Computed values

Calculations on a boron dopant on a carbon site complexed with hydrogen in an interstitial position (B_C–H_i) in 4H-SiC (P6_3mc) (4H polytype, charge 0, Cs symmetry, atom: the defect's B, with 1 H and 4 Si as neighbours) with r²SCAN yield a highest local vibrational mode (LVM) frequency with only this atom allowed to move of 979 cm⁻¹, a single-atom vibrational frequency along the axis of intermediate stiffness with all other atoms frozen of 803 cm⁻¹ and a single-atom vibrational frequency in the softest direction with all other atoms frozen of 617 cm⁻¹.
With LDA, we obtain for the P21/c monoclinic phase of Hf0.5Zr0.5O2 with Ce dopants occupying 3.12% of cation sites (no applied stress, one SQS realization with cell contents Zr16Hf15CeO64) a min(a_pc, b_pc, c_pc) of 5.082 angstrom, a second-longest pseudocubic lattice parameter of 5.173 angstrom and a largest of the three pseudocubic cell lengths of 5.237 angstrom.
With r²SCAN, we obtain for a molybdenum dopant on a scandium site (Mo_Sc) in L12 ScAl3 (remark: not checked against measurements) a principal value of the isotropic elastic dipole tensor, P (positive = expansive) of -6.3 eV.
With LDA, we obtain for α-PbO2-type TiO2 with 1 Mg for Ti and 2 F for O in 8 formula units (lowest arrangement found, stress-free) (remark: the same calculation in r2SCAN+rVV10 missed its lab check; these methods wrongly put other TiO2 phases below rutile; the α-PbO2-type cell's phonons weren't tested) a relative phase energy E − E(rutile) of -7.6 meV per formula unit.
With transition-state theory on rev-vdW-DF2//r2SCAN+rVV10 (no better than guessing on published processes), we obtain for the initial uptake of HfI4 after the inhibitor butanethiol (100 Pa; a layer with a one-molecule gap in each cell wherever it stays) on clean Cu(111) surface versus an a-SiO2 surface with 4.1 OH groups per nm² (at 10 Pa precursor) (remark: this method missed its lab check on sticking probabilities; first steps on ideal surfaces, not a film's selectivity; one patch of a glass that a learned potential made; the limits are for a further step that takes 1 s or no time; the reference surface relaxed to a lower form; the slab has a lower form; this approach missed its lab check on selectivity; uptake on Cu(111) is rough) a minimum log10 ratio of the uptake rate on Cu(111) to that on SiO2 at 150 °C of -19.5, a minimum log10 ratio of the uptake rate on Cu(111) to that on SiO2 at 250 °C of -19.1, an upper bound for the uptake rate on Cu(111) relative to that on SiO2, as log10, at 150 °C of -16.1 and an upper bound for the uptake rate on Cu(111) relative to that on SiO2, as log10, at 250 °C of -14.1.
Calculations on CH2CHCH2O adsorbed on Co(0001) with optB88-vdW//rev-vdW-DF2 (remark: the same calculation in rev-vdW-DF2 missed its lab check) yield a formation energy relative to CH4(g), H2O(g) and H2(g) of 2.37 eV.
Calculations on the reaction Ti(Cp)* + H* → Ti* + CpH* on N/Ti-terminated TiN(100) with rev-vdW-DF2 (remark: this method missed its lab check; a lower minimum lies just before the saddle) yield an activation barrier from reactants adsorbed at infinite separation of 2.12 eV.
Calculations on the reaction Ti(N(CH3)2)4* → Ti(CH3NCH2)(N(CH3)2)3* + H* on Si-terminated C49-TiSi2(021) (axes a < c < b) with harmonic transition-state theory on rev-vdW-DF2 (remark: this method missed its lab check on barriers) yield a log10 k_f(200 °C) in s⁻¹ of 4.1, a log10 k_f(300 °C) in s⁻¹ of 5.7, a log10 k_f(400 °C) in s⁻¹ of 6.8, a lg(k_rev/s⁻¹) at 300 °C, site-normalised, unit coverages of -1.2 and a log₁₀ of the surface reaction probability per collision from the gas phase at 300 °C of -3.6.
Calculations on polar orthorhombic Hf0.5Zr0.5O2 doped with 6.25% Al (cation-site basis) with both compensating (1.56%) and uncompensated (3.12%) vacancies on the O sites (zero pressure, single Hf15Zr15Al2O61 SQS realization, uniform (no nucleation or domain walls) switching via Pbcm with through-plane O displacement past the cations) with r2SCAN+rVV10 (remark: this method missed its lab check; real films switch at far lower fields) yield an intrinsic coercive field from the maximum slope of the switching path, forward of 18.2 MV/cm and an intrinsic coercive field from max. dE/dP along the path, backward switching of 13.8 MV/cm.
Calculations on a C atom (in C5H2F6O2; bonded to H and 2 C) of reacted hexafluoroacetylacetone (enol) (turned into C6H5F6O2 (with CH3 from the slab, on Si)) on a-SiO2 (4.1 Si-CH3/nm²) (θ = 0.69 nm⁻²) with r2SCAN+rVV10 (remark: one small patch, and a learned potential made the glass; other products may be lower) yield a bond length d(C-H) of 1.08 angstrom, a smallest bonded C–C distance of 1.34 angstrom, a maximum bond distance r_max(C–C) of 1.50 angstrom and a height relative to the topmost heavy atom of the surface before adsorption of 0.1 angstrom.
Calculations on wurtzite AlN with Zn on 16.7% of the cation sites and Hf on 16.7% of the cation sites ((0001) film at +1% biaxial strain, one quasi-random Al32Zn8Hf8N48 cell, single domain) with LDA (remark: the same calculation in r2SCAN+rVV10 missed its lab check) yield a d33,f along the film normal of 11.53 pm/V.
Calculations on the gas-phase reaction GeH3(OtBu) → GeH3 + OtBu with a collision-limit estimate on ωB97M-V//PBE0-D3(BJ) (remark: not checked against measurements) yield an upper bound on log10(k∞/s⁻¹) at 200 °C of -21.1, an upper bound on log10(k∞/s⁻¹) at 300 °C of -14.2 and an upper bound on log10(k∞/s⁻¹) at 400 °C of -9.4.